1. RbNaS (space group P4/nmm), Mg on Na's site: DD-RSH-CAM (remark: further charges may be stable) (+/0) level relative to the valence band maximum 4.69 eV, (+/0) level's depth below the conduction band minimum 0.08 eV
2. C10H14N2O8P2Zn2 (space group P21/c), (10-2) surface, ending in H (out of ZnH) over C (out of CPO), N, H, C and H, from the bulk band edges: r2SCAN+rVV10 VBM depth below vacuum 6.67 eV
3. (101̄0)-oriented AgHoSn surface (space group P6₃mc), terminated by AgSn over 2 Ho: r2SCAN direction-averaged surface stress (tensile positive) 1.4 N/m
4. BaGa2As2 (space group P21/c), (10-1) surface, ending in Ga over BaGaAs2, from the bulk band edges: r2SCAN+rVV10 VBM depth below vacuum 3.97 eV
5. MnTi4(PO4)6 (space group R-3): r2SCAN+U energy above hull (E_hull) 0.0 meV/atom, mass density 3.04 g/cm^3; vs measured: density = 3.083 g/cm³ (single crystal, calculated from X-ray cell, X-ray diffraction)
6. Br₆Li₂Pa (space group P3̄1m): r2SCAN+rVV10 theoretical band-gap energy 1.24 eV
7. gallium mononitride, defect pair of a F-on-N substitution and a Sn-on-Ga substitution (F_N–Sn_Ga): HSE06 spin magnetic moment in the +3 charge state 0 μB, spin magnetic moment in the +1 charge state 0 μB
8. (0 0 1)-oriented Bi₂ClHoO₄ surface (space group P4/mmm), terminated by half a plane of Cl over Bi: r2SCAN (remark: 4f levels left out) direction-averaged surface stress (tensile positive) 0.1 N/m
9. Cd₂Te₃Zn (space group Cc), Co-on-Zn substitution (Co_Zn): r2SCAN+rVV10 with HSE06 band edges emission FWHM at room temperature for hole capture in charge state -1 0.22 eV
10. scandium sesquiselenide (space group C2/m), F-on-Se substitution (F_Se), crystallographic site 4i, (x, y, z) = (0.26, 0, 0.75): HSE06 (+/0) level relative to the valence band maximum 1.39 eV, (+/0) level's depth below the conduction band minimum 0.01 eV
11. Ga₂GeTe (space group I4̄2d), Mg-on-Ga substitution (Mg_Ga), growth conditions most conducive to defect formation: r2SCAN+rVV10 with HSE06 band edges defect formation energy ΔHD,q (q = 0, EF = EV) 1.67 eV, defect formation energy ΔHD,q (q = -1, EF = EV) 1.69 eV
12. CoFeTe₄ (space group P2/m): r2SCAN+rVV10 theoretical electronic band gap of a single layer 0.00 eV